We ran LDA on wurtzite GaN with Zn on 4.17% of the cation sites and Nb on 2.08% of the cation sites (stress-free, one quasi-random Ga45Zn2NbN48 cell) (remark: not checked against measurements) and found that its longitudinal sound speed along c at open circuit is 7.95 km/s.
We ran LDA on wurtzite Al0.83Sc0.17N with Lu on 2.08% of the cation sites (stress-free, one quasi-random Al39Sc8LuN48 cell) and found that its longitudinal sound speed along c at open circuit is 9.25 km/s.
We ran r2SCAN on wurtzite AlN with In on 8.33% of the cation sites and La on 8.33% of the cation sites (stress-free, one quasi-random Al40In4La4N48 cell) and found that its longitudinal sound speed along c at open circuit is 9.07 km/s.
We ran r2SCAN+rVV10 on wurtzite AlN with Mg on 8.33% of the cation sites and Si on 8.33% of the cation sites ((0001) film at -2% biaxial strain, one quasi-random Al40Mg4Si4N48 cell) (remark: not checked against measurements) and found that its longitudinal sound speed along c at open circuit is 11.41 km/s.
When wurtzite ZnO with Li on 4.17% of the cation sites and Y on 4.17% of the cation sites (stress-free, one quasi-random Zn44Li2Y2O48 cell) is calculated with r2SCAN+rVV10 (remark: not checked against measurements), the longitudinal sound speed along c at open circuit is 6.20 km/s.
When w-Al$_{0.75}$Sc$_{0.25}$N with 12.5% Ge and 4.17% compensating vacancies on the cation sublattice (cell and ions relaxed to zero stress, single Al$_{28}$Sc$_{12}$Ge$_{6}$N$_{48}$ SQS cell) is calculated with r2SCAN, the longitudinal sound speed along c at open circuit is 8.70 km/s.
We ran r2SCAN+rVV10 on wurtzite GaN with In on 33.3% of the cation sites ((0001) film at -2% biaxial strain, one quasi-random Ga32In16N48 cell) (remark: not checked against measurements) and found that its longitudinal sound speed along c at open circuit is 7.47 km/s.
We ran LDA on wurtzite-type AlN with indium substituted on 16.7% of the cation sites ((0001) epitaxial film, -1% biaxial strain, alloy modeled by one Al$_{40}$In$_{8}$N$_{48}$ SQS) (remark: not checked against measurements) and found that its longitudinal sound speed along c at open circuit is 9.65 km/s.